Computed values

compound & space group & theory & result \\
\hline
ZnAl2GeN4 & I-42m & Meep, on r²SCAN with the gap of HSE06 & metalens zone efficiency at 365 nm 74.4 % \\
orthorhombic YMnO$_{3}$ & - & r²SCAN+U & modulus of elasticity in shear 78 GPa; Young modulus 204 GPa \\